Simulation summary

| compound | case | functional | remark | principal value of A(⁴⁷Ti) with the smallest magnitude [MHz] | principal value of A(⁴⁷Ti) with the second-largest magnitude [MHz] | ⁴⁷Ti principal hyperfine coupling constant (largest in magnitude) [MHz] | core correction A$_{1c}$ to the isotropic ⁴⁷Ti HFCC [MHz] |
|---|---|---|---|---|---|---|---|
| anatase (titanium dioxide) | Al-on-Ti substitution (Al$_\text{Ti}$), charge 0, spin 1/2, about Cs symmetry, nucleus: Ti with 6 O at 1.84 to 2.07 Å, 2.07 Å from the atom with the most spin | HSE06 hybrid DFT | a lower, rearranged state exists | 2.91 | 3.46 | 3.62 | -1.22 |